Simulation summary

NbOsSb (F4̄3m) / PBE / mean atomic volume 20 A^3/atom
K₄Na₂Ir₂O₇ (C2/m) / r²SCAN / mean atomic volume 17 A^3/atom
NaEuO₂ (R3̄m) / r²SCAN+rVV10 / ρ 6.02 g cm⁻³ / energy relative to competing phases -96 meV atom⁻¹ / cohesive energy (E_coh) 4.93 eV atom⁻¹
Ba₂MnTiO₆ (R3m) / r²SCAN+U / max. atomic moment 2.61 Bohr magnetons / magnetization 0.00 T / energetic preference for ferromagnetism over the lowest-lying alternative ordering -18 meV per magnetic atom
Co4H (Ibam) / r²SCAN / mean atomic volume 9 A^3/atom
Pd₈PtSe (Cmmm) / PBE / formation energy per atom -0.1 eV atom⁻¹
RhO(OH) (rhodium oxyhydroxide) (Fdd2) / r²SCAN+rVV10 / ρ 6.93 g cm⁻³ / cohesive energy (E_coh) 4.53 eV atom⁻¹
Sr(OH)₂·H₂O (Pmc2₁) / r²SCAN+rVV10 / net magnetic moment μ 0.0 Bohr magnetons per atom